{"formula": "ordered Hg0.5Zn0.5S", "sg": "#160", "xc": "Stillinger-Weber (force field)", "volume [Å³/atom]": 22.3}
{"formula": "Pb2HfNbO6", "sg": "#123", "xc": "PET-MAD-S 1.6 (machine-learned potential)", "volume [Å³/atom]": 13.7}
{"formula": "GeBi2Se2Te2", "sg": "Imm2", "xc": "MACE-MPA-0 (machine-learned potential)", "volume [Å³/atom]": 32.3}
{"formula": "Au2CuInSn", "sg": "#156", "case": "(11-20) plane strained biaxially by -1.5%", "xc": "DFT (PBE)", "volume [Å³/atom]": 20.5}
{"formula": "Li2ZnTiH8", "sg": "#2", "case": "under 10 GPa", "xc": "DFT (PBEsol)", "volume [Å³/atom]": 6.4}
{"formula": "B2 NdCd", "case": "(110) plane strained biaxially by +2%", "xc": "DFT (PBEsol)", "volume [Å³/atom]": 28.4}
{"formula": "InAlNSb", "sg": "#156", "xc": "DFT (PBE)", "volume [Å³/atom]": 22.7}
{"formula": "Hf3ZrO8", "sg": "P-1", "xc": "DFT (PBE)", "volume [Å³/atom]": 11.4}